Calculated properties

- hexagonal Ni3Hf (space group P6_3/mmc, #194), (0001) facet, 6.4 Å film: RPBE (remark: doubtful) mean density of states in a window of roughly ±0.2 eV centred on E_F 0.811 states/eV per atom
- hexagonal PdBi (space group P6_3/mmc, #194), (11-20) facet, 8.5 Å film: PBEsol mean density of states in a window of roughly ±0.2 eV centred on E_F 0.510 states/eV per atom
- cubic TiSnBa2O6 (space group Fm-3m, #225): PBE cell length a 8.202 angstrom
- orthorhombic W2MoO9 (space group Cmmm, #65): PBE (remark: doubtful: the cell and its end members may not have kept one structure) mixing enthalpy with respect to P6/mmm WO3 and P6/mmm MoO3 0.971 meV atom⁻¹